Simulation summary

Q: What does r2SCAN+rVV10 give for Zr2PtS3Se3 (P3m1)?
A: The me* is 0.60 m₀.

Task: estimate the r2SCAN meta-GGA result for trigonal ZnCd7Te8 (P3m1).
Answer: me* 0.10 m₀

Q: What does TASK give for monoclinic Mg6TeS5 (Cm) (remark: doubtful)?
A: The me* is 0.43 m₀.

Task: estimate the TASK result for cubic perovskite MgCsCl3.
Answer: me* 0.42 m₀

Q: What does DFT (PBEsol) give for orthorhombic InHg2CsSe4 (I222)?
A: The me* is 0.28 m₀.

Q: What does HSEsol give for monoclinic Pb5S4Te (C2/m) (remark: doubtful)?
A: The me* is 0.15 m₀.

Task: estimate the r2SCAN+rVV10+SOC result for KSc2NbO6 (C2/m) (remark: doubtful).
Answer: me* 1.55 m₀

Q: What does MGGAC give for cubic PdRb2H6 (Fm-3m)?
A: The me* is 0.72 m₀.

Task: estimate the HSE06 hybrid DFT result for rhombohedral PdCaO3 (R-3).
Answer: me* 3.88 m₀

Q: What does r2SCAN meta-GGA give for rhombohedral Al2In2Sc3N7 (R-3m)?
A: The me* is 0.46 m₀.

Q: What does BLYP give for tetragonal HgMgF4 (P4/mmm)?
A: The me* is 0.43 m₀.

Q: What does r2SCAN meta-GGA give for monoclinic NbInS4 (P2/c) (remark: doubtful)?
A: The me* is 0.49 m₀.

Q: What does r2SCAN+rVV10 give for trigonal Zn3Be3Se5Te (P3m1)?
A: The me* is 0.19 m₀.

Task: estimate the M11-L result for orthorhombic B4P2AsSb (Amm2).
Answer: me* 0.34 m₀

Task: estimate the DFT (PBEsol) result for orthorhombic Zn2Mg2Na4SbAs3 (Fmm2) (remark: doubtful: the gap is so narrow that the bands may be inverted).
Answer: me* 0.03 m₀

Task: estimate the r2SCAN-L result for B2Al2PSb2As (C2).
Answer: me* 0.22 m₀

Q: What does DFT (PBEsol) give for tetragonal AuCs5O2Se (P4/mmm) (remark: doubtful)?
A: The me* is 0.95 m₀.

Q: What does DFT (PBEsol) give for tetragonal Na2SeI4 (I4/mmm)?
A: The me* is 0.35 m₀.

Q: What does r2SCAN meta-GGA give for orthorhombic HfSi2GeO8 (Cmmm)?
A: The me* is 0.50 m₀.

Q: What does TM give for orthorhombic Mg2Pb2S3Se (Pmm2)?
A: The me* is 0.47 m₀.

Q: What does PBEsol+D3(BJ) give for Sr6As3I2Cl (C2/m) (remark: doubtful)?
A: The me* is 0.44 m₀.

Task: estimate the GLLB-SC result for Cd3HgZn2Te6 (P3m1).
Answer: me* 0.06 m₀

Task: estimate the r2SCAN meta-GGA result for triclinic GaInAg2Br4I4 (P1).
Answer: me* 0.53 m₀

Q: What does AM05 give for ScGa2AlN4 (P2/m)?
A: The me* is 0.29 m₀.

Task: estimate the rVV10 result for orthorhombic P2S3 (Pnma).
Answer: me* 0.35 m₀

Task: estimate the AM05+U+SOC result for monoclinic BeCd2MgS4 (Pm).
Answer: me* 0.21 m₀

Q: What does TASK give for monoclinic PdSiS3 (C2/m)?
A: The me* is 0.70 m₀.

Q: What does PBEsol+D3 give for BaZn2O3 (Immm)?
A: The me* is 0.29 m₀.

Task: estimate the AK13 result for Tl2SCl6 (Fm-3m).
Answer: me* 0.92 m₀

Q: What does PBEsol+U give for Pb2TiSnO6 (P4mm) (remark: doubtful)?
A: The me* is 0.53 m₀.

Q: What does GLLB-SC give for rhombohedral NaAsF6 (R-3)?
A: The me* is 1.25 m₀.

Q: What does DFT-LDA give for Mg2PdO4 (Cmmm) (remark: doubtful)?
A: The me* is 0.88 m₀.